Compound, Theory, Remark, Result
"HF + CF₃COOH (T = 230 °C, p = 10000 Pa)", "PySCF (B3LYP, small basis)", "the pressure is the additive's, beside 1,000 Pa of HF", ETS with helper on nitride -0.44 eV; branching fraction of the additive-assisted channel in nitride etching 0.95; base-10 logarithm of the etch rate of the nitride in nm/min -1.11; common logarithm of the selectivity for the nitride 3.24
HF with O=C(O)C(F)Cl at 245 °C and 20000 Pa, B3LYP-D3(BJ), "the pressure is the additive's, beside 1,000 Pa of HF", ETS with helper on nitride -0.42 eV; E(TS) on oxide with the co-reactant 0.21 eV
HF with O=C(O)C(F)(F)C(F)(F)F at 222 °C and 20000 Pa, B3LYP-D3(BJ), "the pressure is the additive's, beside 1,000 Pa of HF", ETS with helper on nitride -0.48 eV; E(TS) on oxide with the co-reactant 0.25 eV